Crystal & Space group & Theory & Result \\
\hline
monoclinic Y$_{2}$IrAl & P2$_{1}$/m & r2SCAN & stiffness matrix element C$_{46}$ 5.1 GPa \\
monoclinic Sr$_{4}$Zr$_{4}$O$_{11}$ & Pm & r2SCAN & stiffness matrix element C$_{44}$ 79.3 GPa; stiffness matrix element C$_{55}$ 91.9 GPa; stiffness matrix element C$_{66}$ 75.1 GPa; stiffness matrix element C$_{15}$ -0.6 GPa; stiffness matrix element C$_{25}$ -3.5 GPa; stiffness matrix element C$_{35}$ 3.7 GPa \\